First-principles data

* GeS (germanium(II) sulfide), nanosheet, lattice fixed to that of GeSe: HSE06 calculated minimum direct band gap 2.409 eV